First-principles data

At the RPBE level, a single Mn adatom on Cu(100) under 1.5% of biaxial compression (remark: the same calculation in r2SCAN+rVV10 missed its lab check on metal adatoms) shows an adsorption energy from the free atom (negative if bound) of -2.154 eV.

According to ωB97M-V//ωB97X-D3(BJ), the gas-phase ion-pair formation e⁻ + Cu(acac)(PMe3) → Cu(acac)⁻ + PMe3⁺ + e⁻ (acac: acetylacetonato) (remark: not checked against measurements) has a thermochemical threshold energy at 0 K of 9.23 eV.

At the r2SCAN+rVV10 level, polar orthorhombic (Pca21) Hf0.5Zr0.5O2 with La on 12.5% of the cation sites and compensating vacancies on 3.12% of the O sites (clamped to the polar phase's (001) plane at 0% biaxial strain, in its own lowest orientation, one quasi-random Hf14Zr14La4O62 cell) shows a mean Bader charge of La of 2.15 e, a mean Bader charge of Hf of 2.72 e, a mean Bader charge of Zr of 2.67 e and a mean Bader charge of O of -1.36 e.

At the PBEsol ΔSCF on r2SCAN+rVV10 geometries level, a Ti atom (in Cl3Ti; bonded to 3 Cl, and to S of the surface) of the adsorbed product of the step S-H* + TiCl4 → S-TiCl3* + HCl on zinc-blende ZnS(110), with one H2S for each top Zn, a third of them split into SH and H (coverage 0.82 per nm²) (remark: its lab check passed, but had no case like this; the surface is metastable, as it has a lower form; its calibration, in a metal, may not carry over; the product may have lower forms; less sure, as electrons probably drifted into a level that the hole pulls down; less sure for a transition metal in a compound) shows a core-level Ti 2p3/2 binding energy (from the vacuum level of the adsorbate-free surface, calibrated to one measured line) of 461.33 eV.

At the finite-field PBEsol level, those unreacted O-H bonds that were held in place (6 per cell) around the step O-Hf(C5H5)(NMe2)(OH)* + H2O → O-Hf(C5H5)(OH)2* + HNMe2 (earlier: HfCp(NMe2)3 binds at O-H and loses NMe2 as HNMe2, then H2O replaces the grafted group's NMe2 with OH, releasing HNMe2) on (101) surface of α-cristobalite SiO2 with 4.9 Q³ silanols/nm² (1.6 nm² supercell) (remark: not checked against measurements; each bond is taken as a local mode) shows a summed infrared intensity of their stretches (before the step, field normal to the surface) of 279 km/mol.

At the binary-encounter-Bethe (BEB) theory on G0W0 levels//ωB97X-D3(BJ) level, gaseous Si(SiMe3)F3 (name: trifluoro(trimethylsilyl)silane) (remark: this method missed its lab check) shows a peak total electron-impact ionization cross section of 17.9 Å².

At the rev-vdW-DF2 level, the WSi2(112) surface reaction Si3H8* → SiH3SiH2SiH2* + H* (tetragonal structure, Si-terminated slab, 14.5 at./nm² of preadsorbed Si) (1.24 nm² surface supercell) (remark: this method missed its lab check on clean surfaces' barriers; the barrier may be far too high, as the path may not begin at the reactant's lowest pose; the search may have missed a lower arrangement of the layer) shows an energy of the transition state relative to the gas-phase reactant of -0.17 eV and an energy of the transition state less that on the clean surface, both relative to the gas of 0.11 eV.

According to HSE06 on r2SCAN geometries, an O atom (bonded to 1 In, 1 Ga and 1 Zn; 3.13 Å from the defect) at interstitial H (charge -1; as H on metal; nearest metals Zn at 1.7 Å, In at 2.0 Å, In at 2.8 Å, Zn at 3.1 Å and Ga at 3.4 Å) in amorphous multicomponent oxide with In, Ga and Zn cations in a mole ratio of 1:1:2 (remark: such values missed their lab check; a learned potential made the glass; usually not the lowest form at this charge) has a quadrupole coupling C_Q of ¹⁷O of 5.50 MHz.

At the DFT-LDA level, antipolar orthorhombic (Pbca) Hf0.5Zr0.5O2 with uncompensated vacancies on 1.56% of the O sites (clamped to the polar phase's (001) plane at +2% biaxial strain, in its own lowest orientation, one quasi-random Hf16Zr16O63 cell) (remark: not checked against measurements) shows an energy relative to the polar Pca21 film of -23.8 meV per formula unit.

According to DFT (PBEsol), antimony on Si sites in the tetragonal WSi2(110) / N-terminated TiN(111) coincidence interface (area per solute 0.71 nm², supercell with 4:9 surface cells, rotation angle 0.2°, in-plane strains in TiN of 1.2% and 0.4%) (remark: the same calculation in r2SCAN missed its lab check; an idealized interface, with no sites tried inside the TiN; the fracture surfaces are metastable) has a Rice-Wang change in the work of separation per solute atom (negative if embrittling) (solute on the WSi2 fracture surface) of -1.62 eV.

At the r2SCAN with half a core hole level, an O atom (of a hydroxyl; neighbours Ga at 1.88 Å (which has 4 O), Zn at 1.98 Å (4 O), Zn at 2.24 Å (5 O); H at 1.003 Å; 1.0 Å from the defect) at interstitial H (charge +1; as a hydroxyl; nearest metals Ga at 2.4 Å, Zn at 2.5 Å, Zn at 2.5 Å, Zn at 2.6 Å and Zn at 2.8 Å) in Ga-Zn-O in the amorphous phase (Ga:Zn at. ratio 1:2) (broadened by 1 eV, energy scale aligned to the experimental peak of ZnO) (remark: not checked against measurements; a learned potential made the glass; includes a lasting rearrangement of the glass) shows a peak cross-section of the O K-edge absorption (1st of 2 peaks) of 0.97 Mb and a peak cross-section of the O K-edge absorption (2nd of 2 peaks) of 1.74 Mb.

At the transition-state theory with Eckart tunneling on r2SCAN-D4//ωB97X-D3(BJ) level, RhCl(PF3) + H2S → RhH(SH)Cl(PF3) (gas phase, oxidative addition) (remark: the same calculation in ωB97M-V missed its lab check on rates; in ωB97M-V at 300 °C it's limited by collisions, so only an upper bound; part of the path wasn't followed, so the barrier may be higher; needs a change of spin, so may be far slower; another path, which needs no crossing of spins, may set the rate; overstated, as the saddle lies below the reactants; may be far slower at low pressure) shows a log10 of the rate constant in cm³ molecule⁻¹ s⁻¹ (100 °C, singlet path, high-pressure limit) of -9.4, a log10 of the rate constant in cm³ molecule⁻¹ s⁻¹ (200 °C, singlet path, high-pressure limit) of -9.3, a log10 of the rate constant in cm³ molecule⁻¹ s⁻¹ (300 °C, singlet path, high-pressure limit) of -9.3 and a log10 of the rate constant in cm³ molecule⁻¹ s⁻¹ (400 °C, singlet path, high-pressure limit) of -9.3.

At the HSE06 hybrid DFT level, W on Ga's site with added H near the interface of amorphous HfO2 on amorphous InGaZnO4 (6.1 Å into the amorphous InGaZnO4 from interface 1) (remark: one site in one model; shallow levels aren't counted; includes a wider rearrangement of the stack) shows a stable charge across the gap of amorphous InGaZnO4 of 4 e.

At the LAK on r2SCAN geometries level, an In atom (with a share of the trapped electrons; neighbours O at 2.14, 2.22 and 2.27 Å; nearest metal Ga at 3.00 Å; 1.71 Å from the defect) at an O vacancy holding one H (charge -1; as H on metal; the missing O was bonded to 2 In, 1 Ga and 1 Zn; nearest metals In at 1.7 Å, Ga at 2.0 Å, In at 2.4 Å, Zn at 2.7 Å and Zn at 3.4 Å) in low-density a-InGaZnO4 model with ρ = 4.75 g·cm⁻³ (remark: such values missed their lab check, which had only other elements; a learned potential made the glass; it may ionize in a larger cell; metals trap two of the electrons, and in HSE06 such forms are almost never as stable as charge +1; the sign means little, as η is near 1) shows a quadrupole coupling C_Q of ¹¹⁵In of 310 MHz and a field-gradient asymmetry η of 1.

According to r2SCAN-D4/SMD//B3LYP-D4, the aqueous cleavage of the Si-O bond of Si(OH)F2-OH by water (helped by H3PO4) (3 further explicit waters, etchant at 1 mol/L, associative path) (remark: this method missed its lab check; a structure keeps a stray imaginary mode) has a Gibbs energy of the reactant complex relative to the separated reactants (25 °C) of 1.9 kJ/mol and a Gibbs energy of the second intermediate relative to the separated reactants (adduct, 25 °C) of 28.6 kJ/mol.

According to HSE06 hybrid DFT, a Si dangling bond (backed by three Si) near the interface of HfO2 on Si(001) (0.6 Å into the Si from interface 1, the upper (001) face of Si against HfO2, total charge 0, reaction: Si-F + H2O → Si-OH + HF) (remark: one path at one site in one model; the bonds that change differ from those named; an end point may not be fully relaxed; the path dips below its end; not checked against measurements) has a reaction energy (final less initial state) of 0.47 eV.